First-principles data

With ωB97M-V/SMD//B3LYP-D4, we obtain for the NH3-assisted Ta-O hydrolysis step in aqueous etching of Ta2O5 (modeled by the TaO(OH)2-OTaO(OH)2 cluster) (3 further explicit waters, etchant at 1 mol/L, hydrolysis) (remark: this method missed its lab check; rough, as its top isn't a saddle; the metal has fewer neighbors than in many solids, so may react far more easily than its film; the metal may hold too few waters; ωB97M-V's barriers on metals are below measured ones; forms with a further bridge, which can be much lower, were left out) an effective activation Gibbs energy at 25 °C (maximum rise above the lowest preceding minimum, reactants included) of 64.5 kJ/mol and a log10 of the reaction rate per bond in 1/s from the Eyring equation at 25 °C with 1 M etchant of 1.5.
With transition-state theory on rev-vdW-DF2//r2SCAN+rVV10, we obtain for the reaction O-H* + Hf(OtBu)4 → O-Hf(OtBu)3* + tBuOH (Hf(OtBu)4 = tetrakis(tert-butoxo)hafnium) on amorphous HfO2 surface bearing 6.7 OH groups per nm² (2.39 nm² cell, gas at 10 Pa) (remark: this method missed its lab check on sticking probabilities; includes a surface proton's move; one patch of a glass that a learned potential made) a log10 of the backward rate constant (s⁻¹) at 250 °C of 11.4.
Calculations on Ru(CH3C(CH2)C(CH2)CH2)(CO)3* dissociation to Ru(CO)3* and CH3C(CH2)C(CH2)CH2* on Al-terminated RuAl(100) with RPBE//rev-vdW-DF2 (remark: this method puts whole depositions too far uphill) yield a reaction energy for separately adsorbed reactants and products of -1.72 eV.
Calculations on the reaction of TaF5 with H2O2 to form Ta(OOH)F4 and HF in the gas phase with ωB97X-D3(BJ) yield a first reactant's reacting Ta–F bond length of 1.85 Å, a BO_Mayer(Ta–F) of the reacting bond in reactant 1 of 1.07, a q(Ta) (Hirshfeld, reactant 1) of 1.04 e, a H–O interatomic distance for the bond undergoing reaction in the second reactant of 0.97 Å and a Mayer bond order of the reacting H-O bond in the second reactant of 0.98.
With DD-r2SCAN, we obtain for Re_Si in 4H-silicon carbide (on the hexagonal site of Si, net spin 1 μB at charge 0 and 0 μB at charge -1) a (-1/0) charge transition level above the VBM of 2.82 eV and a (-1/0) charge transition level below the CBM of 0.68 eV.
Calculations on a free pair of neutral manganese and platinum atoms (lowest electronic state found, classical scattering by the repulsive part of the potential, Pt striking Mn at rest, by laboratory energy) with scalar-relativistic r2SCAN (remark: not checked against measurements) yield a nuclear stopping cross-section Sn(E) at E = 455 eV of 648 eV Å², a nuclear stopping cross-section Sn(E) at E = 1365 eV of 1270 eV Å², a nuclear stopping cross-section Sn(E) at E = 4551 eV of 2460 eV Å² and a nuclear stopping cross-section Sn(E) at E = 13653 eV of 4090 eV Å².
With rev-vdW-DF2, we obtain for Cp adsorbed on Ru(0001) a net adsorbate charge (Bader partitioning of the electron density) of -0.32 e, a ΔΦ (after minus before adsorption) at one adsorbate per 1.02 nm² of -0.83 eV and a highest unscaled harmonic adsorbate frequency ω_max of 3100 cm-1.
Calculations on one He atom in Si36F8O68 model of FSG (SiOF) containing 7 atom % F (at one cell's bottleneck, in a ring of 9 Si and 9 O atoms, centred 1.73 Å from the nearest atom of the undisturbed glass, closest contact He to F 2.23 Å) with r2SCAN+rVV10 (remark: the glass is a bond-switching model) yield a hop length of 4.4 Å, a largest net host-atom displacement for the hop across the barrier of 0.3 Å, an energy barrier for that single jump from its higher-energy side at coarser settings of 0.13 eV and a saddle-point energy of that single hop relative to its lower-energy endpoint (lower-precision settings) of 0.28 eV.